{"formula": "Ge₂Sn₅C₅", "sg": "P3m1", "xc": "rev-vdW-DF2", "D_calc [g/cm^3]": 6.565, "mean nearest-neighbor separation [angstrom]": 2.305, "unit cell dimension a [angstrom]": 3.201, "c-axis length [angstrom]": 22.77, "average Sn-site bond length (first coordination sphere) [angstrom]": 2.918}
{"formula": "CsCuI₃", "sg": "P6₃/mmc", "xc": "PBE", "D_calc [g/cm^3]": 4.950, "mean nearest-neighbor separation [angstrom]": 3.065, "unit cell dimension a [angstrom]": 7.999, "c-axis length [angstrom]": 6.988, "Cu-site bond length averaged over the 6 nearest neighbours [angstrom]": 2.831}
{"formula": "TiMoSe₂Te₂", "sg": "P3m1", "xc": "r2SCAN+D3(BJ)", "D_calc [g/cm^3]": 6.466, "mean nearest-neighbor separation [angstrom]": 2.610, "unit cell dimension a [angstrom]": 3.508, "c-axis length [angstrom]": 13.42, "Ti-site bond length averaged over the 6 nearest neighbours [angstrom]": 2.648}
{"formula": "PNbS₄", "sg": "P-6m2", "xc": "PBE+D3(BJ)", "D_calc [g/cm^3]": 3.871, "mean nearest-neighbor separation [angstrom]": 2.436, "unit cell dimension a [angstrom]": 3.235, "c-axis length [angstrom]": 11.94, "P-site bond length averaged over the 6 nearest neighbours [angstrom]": 2.421}